Simulation summary

[HSE] AgPdZr(110) surface [I4mm], 4.9 Å film (remark: doubtful: it includes the strain energy of another functional's geometry): γ_surf = 1.43 J/m^2
[DFT-LDA] GeInTe2(11-20) surface [R-3m], 4.3 Å film (remark: doubtful: it includes the strain energy of another functional's geometry): γ_surf = 0.36 J/m^2